DFT results

dissociation of adsorbed SiBrI into SiI* and Br* on Si-terminated t-WSi2(112) (tetragonal) was studied in rev-vdW-DF2, where its breaking Br-Si bond distance at the TS equals 2.52 Å, its TS imaginary mode frequency with a frozen slab (absolute value) equals 37 cm-1, its q_Bader(ads) at the TS equals -0.27 e and its ZPE correction to the forward barrier equals -0.01 eV.